| Formula | Symmetry | System | Method | Remark | Result |
|---|---|---|---|---|---|
| tetragonal TiH2 | - | - | r²SCAN | - | rise of pressure for each kelvin at fixed volume and 300 K by r2SCAN 2.84 MPa/K |
| trigonal AsSeI | #156 | gap: own, wavelength: 589, thickness: 500 | r2SCAN with independent particles and r2SCAN's gap, where absorption reaches 1 per μm | by direct transitions alone, 0.04 eV above the indirect gap | photon energy at which absorption reaches 1 per μm 1.49 eV |